Task: estimate the DFT (r2SCAN) result for Ba2Ni2Sb2N in C2/m.
Answer: electrons per atom (filled shells, Sb 5p) 4.0, band centre from the Fermi level (filled shells, Sb 5p) -2.84 eV, electrons per atom (filled shells, N 2p) 4.4 and band centre from the Fermi level (filled shells, N 2p) -4.10 eV

Q: What does DFT (r2SCAN) give for Na₃Li(CO₃)₂ in C2/m, #12?
A: The electron density of states mass is 0.67 m_e, the effective density of conduction states at 300 K is 1.4e+19 per cm³, the distance to the next conduction band is 0.81 eV, the hole mass is 3.3 m_e, the hole density of states mass is 5.4 m_e and the effective density of valence states at 300 K is 3.1e+20 per cm³.